DFT results

crystal & system & functional & remark & segregation energy from the film's middle (negative if favorable) [eV per Hf] \\
\hline
unsupported (111) thin film of fluorite-structured CeO2 (Fm-3m) with 6 cation layers & 1×2 cell, bare, doped with 1 Hf for Ce per 102 Å² cell, dopants in the second cation layer & LDA on r²SCAN+rVV10 geometries & the same calculation in r2SCAN+rVV10 missed its lab check & -0.026 \\